Calculated properties

the decomposition of surface-bound Si$_{2}$H$_{6}$ to surface-bound SiH$_{3}$SiH$_{2}$ and H on Mo(321) with 7.2 coadsorbed Cl atoms per nm² (simulation cell of 1.11 nm² in the surface plane) was studied in harmonic transition-state theory on RPBE//rev-vdW-DF2 (remark: the layer rearranges into a higher form than its reference, and a lower one may exist; an adsorbed state may be short-lived; it may split as it lands; the reactant is unbound in this method, so this means little), where its log10 of the rate constant of the forward reaction in s⁻¹ at 200 °C equals 12.8, its log10 of the rate constant of the forward reaction in s⁻¹ at 300 °C equals 12.8 and its log10 of the rate constant of the forward reaction in s⁻¹ at 400 °C equals 12.9. An O atom (neighbours Ga at 2.01 Å (which has 5 O), In at 2.14 Å (5 O), In at 2.15 Å (6 O), In at 2.37 Å (6 O)) in amorphous In-Ga mixed oxide with a molar In-to-Ga ratio of 2:1 (pristine, quenched model 4) was studied in r2SCAN ΔSCF (remark: not checked against measurements; a learned potential made the glass), where its O 1s core-level binding energy shift relative to the O average in the defect-free film equals -0.13 eV. Within PBEsol on HSE06 geometries, a Se–F defect pair (Se$_\text{Si}$–F$_\text{i}$) in diamond cubic Si [Fd$\bar{3}$m] (charge 0, spin 1/2, about Cs symmetry, nucleus: Si with 1 F at 1.62 Å and 3 Si at 2.32 to 2.33 Å, 4.44 Å from the atom with the most spin) (remark: probably depends on the cell's size; sensitive to the k-mesh; the isotropic part lacks core polarization) is found to have an isotropic part of the ²⁹Si hyperfine tensor of -14.3 MHz and a ²⁹Si dipolar hyperfine coupling T (A∥ = a$_{iso}$ + 2T) of -1.25 MHz. acetylacetone (enol) adsorbed on Ge(110), with one H on each top Ge atom (undissociated, 0.74 molecules/nm²) was studied in r2SCAN+rVV10, where its shortest non-bonded adsorbate C to surface H distance equals 2.66 Å. Within rev-vdW-DF2 on r2SCAN+rVV10 geometries, the reaction Si-O + CH3OH → Si-OCH3 + H-O of one molecule with one Si-O bond in amorphous SiOCN containing 11 atomic percent hydrogen (modeled as Si$_{40}$O$_{40}$N$_{18}$C$_{10}$H$_{14}$) (at one 1.68 Å bond picked for a low product, with the attacked Si bonded to 2 O, 1 N and 1 C, and the leaving O to 2 Si at an angle of 153° to the bond) (remark: the same calculation in r2SCAN+rVV10 missed its lab check on reaction energies; the glass is a bond-switching model) is found to have a ΔE$_{r}$ with respect to the isolated gas molecule and the empty glass host (exothermic if < 0) of -0.58 eV. Within DFT-PBEsol, Cu migration along the Σ5 (310)[001] symmetric tilt grain boundary in fcc Rh (remark: the same calculation in r2SCAN missed its lab check) is found to have a migration energy of the Cu–vacancy pair on Rh sites along [001] of 0.99 eV and a migration energy of the Cu–vacancy pair on Rh sites along [1$\bar{3}$0] of 1.01 eV. Within HSE06 + transition-state theory with a kT/h prefactor, an O vacancy near the interface of Al2O3 on As-terminated In0.5Ga0.5As(001) (5.2 Å into the amorphous Al2O3 from interface 1, the upper As-terminated (001) face of In0.5Ga0.5As against Al2O3, total charge 0, reaction: the O vacancy + H2 → 2 H on its cations) (remark: one path at one site in one model; not checked against measurements) is found to have an order of magnitude, log10(k/s⁻¹), of the forward rate with zero-point vibrational energy correction at 125 °C of 8.0, an order of magnitude, log10(k/s⁻¹), of the forward rate with zero-point vibrational energy correction at 400 °C of 10.2, a log10(k$_{rev}$/s⁻¹) with zero-point energy correction at 125 °C of -9.9 and a log10(k$_{rev}$/s⁻¹) with zero-point energy correction at 400 °C of -0.3. Within LC-ωPBE-D3(BJ)/SMD//B3LYP-D4 with no outer waters, the aqueous conversion of [Ti(C3H2O4)(H2O)4]⁺ (octahedral, doublet, ligand bound by 2 carboxyl O) to [Ti(C3H3O4)(OH)(H2O)4]⁺ (octahedral, doublet, ligand bound by 1 carboxyl O, protonated at carboxyl O) (balanced by liquid water; ligand, in any protonation state: malonate) (remark: not checked against measurements) is found to have a standard Gibbs free energy change at 25 °C of 19.2 kJ/mol. Within harmonic transition-state theory on optB88-vdW//rev-vdW-DF2, isomerization of the cyclic adsorbate cyclo[CCCH$_{2}$CH$_{2}$CH(O)CCHCH]* to ring-opened CHCHCCH(O)CH$_{2}$CH$_{2}$CC* on Ir(100) (remark: the same calculation in rev-vdW-DF2 missed its lab check on barriers) is found to have a log10 of the rate constant of the forward reaction in s⁻¹ at 200 °C of 5.7, a log10 of the rate constant of the forward reaction in s⁻¹ at 300 °C of 7.0, a log10 of the rate constant of the forward reaction in s⁻¹ at 400 °C of 7.9 and a 300 °C reverse rate constant, log10(k/s⁻¹) of -1.3. Within DD-r2SCAN, an In–Nb defect pair (In$_\text{Hf}$–Nb$_\text{Hf}$) in m-HfO$_{2}$ (ground-state configuration in each charge state) (remark: not checked against measurements) is found to have an Ω$_{rel}$ for q = +1 with E$_{F}$ at the valence-band maximum of -0.6 Å³ and a charge-state +1 relaxation volume, Fermi level pinned to the conduction band edge of 0.7 Å³. Within r2SCAN+rVV10, single Cd atom on freestanding 1H-WSe$_{2}$ monolayer with two adjacent Se vacancies in the top Se layer (adatom site after deposition from below) (remark: this method missed its lab check) is found to have a z − z$_{mid}$, with z$_{mid}$ the mid-plane of the sheet of -4.66 Å. Within PBEsol on rescaled r2SCAN geometries, an extra O atom in amorphous W2N (in one cell, at the highest saddle of the easiest endless path, with nearby atoms W 1.96, W 2.03, W 2.05 Å away, without zero-point energy) (remark: not checked against measurements; a cell of the glass isn't fully settled; the settled glass's own saddles weren't calculated, which makes the barrier unsure; a most stable site has a host atom moved to another place, and a lower one may have been missed; one hop may have a higher saddle; for H in metallic glasses such barriers are mostly above the measured ones; a learned potential made the glass) is found to have an energy barrier to diffusion E$_{diff}$ of 2.07 eV. Within LAK on r2SCAN geometries, an In atom (bonded to 6 O at 2.06 to 2.34 Å) (the higher in coupling of 2 such) in amorphous In2O3 (defect-free, quenched sample 6) (remark: such values missed their lab check, which had only other elements; a learned potential made the glass) is found to have a C_Q(¹¹⁵In) of 180 MHz. Within r2SCAN+rVV10//rev-vdW-DF2, N$_{2}$H$_{4}$* → NH$_{2}$NH* + H* on Ru(0001) precovered with 1.3 cod nm⁻² (1.59 nm² cell, cod: 1,5-cyclooctadiene) (remark: the same calculation in rev-vdW-DF2 missed its lab check on clean surfaces' barriers; the clean surface's cell may differ in width) is found to have a ΔΔE_TS (covered − clean, each vs. gas phase) of 0.38 eV. An added O atom (bonded to 1 O at 1.44 Å, 1 Si at 1.74 Å and 1 Hf at 2.18 Å; 0.3 Å into the amorphous HfO2 from the interface) at interstitial O (charge 0; 0.3 Å into the amorphous HfO2 from the interface) in a stack of amorphous HfO2 on amorphous SiO2 was studied in DFT-HSE06 (remark: one small model of the interface; a lower structure may be missing), where its IAO-derived net atomic charge q(O) in the ground state equals -0.44 e. An ordered monolayer of the phosphonic acid C4H11O3P (R-PO(OH)2 → RPO3H* + ½ H2, R = butyl) on pristine Cu(110) was studied in BEEF-vdW on rev-vdW-DF2 geometries (remark: not checked against measurements; a thicker slab binds a little more weakly; a small difference, which magnifies errors), where its differential reaction energy per molecule from 3.19 to 3.72 molecules/nm² (negative = favorable) equals -2.2 eV and its differential reaction energy per molecule from 3.72 to 4.46 molecules/nm² (negative = favorable) equals -1.6 eV.